First-principles data

HISS gives Si on C's site near the interface of nitrided SiO2 on the polar faces of 4H-SiC (3.1 Å into the 4H-SiC from interface 2, the C face, (000-1), of 4H-SiC against nitrided SiO2, at a site bonded to 4 Si) (remark: one site in one model; not converged with the cell's size; the same calculation in HSE06 missed its lab check) an effective U for charge state 0 of 2.84 eV.